Q: What does GGA-PBEsol give for Bi substituting for Si (site 3 of 3) in Mg9Si5 (space group P63/m) (1 in 10)?
A: The density of states within about 0.4 eV of the Fermi level is 0.227 states/eV per atom.

Task: estimate the GGA-PBEsol result for Pd substituting for Co (site 3 of 3) in Mn3Co4Pt (space group P-4m2) (1 in 16) (remark: doubtful: two programs disagree under PBEsol).
Answer: density of states within about 0.4 eV of the Fermi level 1.149 states/eV per atom, spin polarisation near the Fermi level -36.14 % and net spin moment of the cell 7.503 μB

Task: estimate the LDA result for the N_i^× defect in rhombohedral Pd3Tl2S2 (space group R-3m) (28-atom cell).
Answer: density of states within about 0.4 eV of the Fermi level 0.496 states/eV per atom

Task: estimate the TM result for the Al_Ta defect (site 2 of 2) in 6R-TaS2 (space group R3m) (1 in 8).
Answer: density of states within about 0.4 eV of the Fermi level 0.396 states/eV per atom